According to RPBE//rev-vdW-DF2, the surface reaction SiHCl$_{3}$_ad → SiCl$_{3}$_ad + H_ad on Si-precovered, Si-terminated C54-TiSi$_{2}$(111) (8.8 Si_ad nm⁻²) (1.36 nm² of surface per periodic cell) (remark: not checked against measurements) has a ΔE$_{r}$ (each adsorbed species calculated separately) of -0.48 eV.

According to r2SCAN ΔSCF on HSE06 geometries, an O atom (bonded to 2 Si at 1.62 Å with an angle of 147°; 3.4 Å from the defect's centre; 2.5 Å into the amorphous SiO2 from the Si/SiO2 interface at the channel's upper face) at a Si dangling bond (backed by two Si and one O) with added CH3 (charge 0; 0.2 Å into the amorphous SiO2 from the Si/SiO2 interface at the channel's upper face) in a stack of HfO$_{2}$/SiO$_{2}$ bilayer on (001) silicon (remark: atoms' shifts narrowly missed their lab check; one small model of the interface) has an E$_{B}$(O 1s) − mean E$_{B}$(O 1s, interior of defect-free a-SiO$_{2}$ on the upper channel face) of 0.00 eV.

At the DD-PBE0 on HSE06 geometries level, a silicon vacancy defect in tetragonal ZrSiO$_{4}$ in I4$_{1}$/amd (charge -3, spin 1/2, about Cs symmetry, nucleus: O with 1 Si at 1.62 Å and 2 Zr at 2.27 to 2.28 Å, 2.23 Å from the atom with the most spin) (remark: this charge is never the stable one) shows a ¹⁷O isotropic hyperfine coupling constant of -76.2 MHz, an anisotropic part b of the ¹⁷O hyperfine interaction (A∥ = a$_{iso}$ + 2b) of -13.0 MHz, a nuclear quadrupole coupling constant of ¹⁷O of -3.79 MHz and a Voronoi spin population of the atom of 0.078 electrons.

According to LDA on r2SCAN+rVV10 geometries, Si dopant on the Al sublattice at the (21-30)-plane 180° domain wall in wurtzite AlN (IDB* with kinks every 2½ cells, wall stepping by motion of these kinks, +2% biaxial strain perpendicular to the polar axis, charge state +1, one defect per 82 Å² of wall area) (remark: not checked against measurements; uncorrected for its images' field, which can attract the wall) has a barrier to the wall stepping through the defect in the more favorable direction of 1.313 eV, an activation energy of the single wall step that crosses the defect, taken in the harder direction of 1.315 eV, a largest overall uphill energy for the domain wall to get past the defect, easier of the two directions of 1.350 eV and a ΔE$_{barrier}$ for the DW to pass the defect, overall, harder direction of 1.405 eV.